{"compound": "rhombohedral Ba2MoO6Pb", "space_group": "R3", "method": "PBEsol with ACBN0's U's", "average ACBN0 Hubbard U on the p orbitals of the most electronegative anion [eV]": 7.0}